Calculated properties

Within HSE06 (relaxed in HSE06), the O-site F dopant in a-InGaZnO4 (270 K/ps quench) (O site with bonds of 1.87 Å to Ga, 2.03 and 2.05 Å to Zn and 2.26 Å to In before substitution) (remark: a learned potential made the glass; not checked against measurements; one site in one model; may include the glass's own relaxation; includes a lasting rearrangement of the glass) is found to have a Fermi level, counted upwards from the conduction band minimum, at which the ion takes two electrons and parts into a neutral O vacancy and a distant ion (charge +1) of 0.58 eV.